First-principles data

| compound | symmetry | theory | remark | ⟨d⟩ from the Hg site to its 2 NNs [Å] |
|---|---|---|---|---|
| Ba₃HgN₂O | No. 123 | r²SCAN | doubtful: two programs disagree under PBEsol | 2.063 |
| HgCu₃O₂ | No. 3 | r²SCAN | - | 2.560 |